DFT results

At the hybrid DFT (HSE06) level, the aluminum vacancy neighboring the oxygen vacancy in rhombohedral perovskite LAO (energetically preferred configuration in each charge state) (remark: rough, as the host's stress is far from linear; not checked against measurements) shows a formation energy relative to the unstrained crystal at -1.5% hydrostatic volume strain, charge -3, Fermi energy at the valence band edge of 122 meV, a formation energy relative to the unstrained crystal at +1.5% hydrostatic volume strain, charge -3, Fermi energy at the valence band edge of -139 meV, a strain-induced shift in formation energy under +2% in-plane biaxial strain on (001), q = -3, EF = E_VBM of -611 meV, a change in defect formation energy at -1% strain under uniaxial stress along [100] for charge state -3, most favorable orientation, Fermi level at the VBM of -250 meV and a change in defect formation energy at +1% strain under uniaxial stress along [100] for charge state -3, most favorable orientation, Fermi level at the VBM of -178 meV.

At the PBEsol on HSE06 geometries level, Al on Si's site next to Au on Si's site in diamond cubic Si (Fd-3m) (charge -1, spin 1/2, about Cs symmetry, nucleus: Si with 4 Si at 2.35 to 2.37 Å, 2.36 Å from the atom with the most spin, mean of 2 alike) (remark: the isotropic part lacks core polarization) shows an A_iso(²⁹Si) of -12.6 MHz and an anisotropic HF interaction constant b for ²⁹Si (defined by A∥ = a + 2b) of -3.38 MHz.